Calculated properties

transition-state theory on optB88-vdW//r2SCAN+rVV10 run on amorphous SiO2 with 4.1 OH per nm², bis(cyclopentadienyl)cobalt adsorbed on a full inhibitor layer of bis(dimethylamino)dimethylsilane (bound by SiMe2(NMe2)2 + H* → SiC4H12N* + C2H7N; 2.1 per nm²), 1.45 nm² cell, gas at 10 Pa (remark: not checked against measurements; one patch of a glass that a learned potential made; the slab has a lower form; with estimated vibrations) finished: log10(θ) at adsorption-desorption equilibrium for the intact molecule, 250 °C, reactions ignored = -3.7
transition-state theory on optB88-vdW//r2SCAN+rVV10 run on β-Si3N4(0001) with 6.0 OH and 6.0 NH per nm², carrying the product of Ru(dmbd)(CO)3 → Ru(dmbd)(CO)2* + CO, H2 adsorbed, 1.50 nm² cell, gas at 10 Pa (remark: not checked against measurements; the slab has a lower form) finished: log10(θ) at adsorption-desorption equilibrium for the intact molecule, 250 °C, reactions ignored = -7.4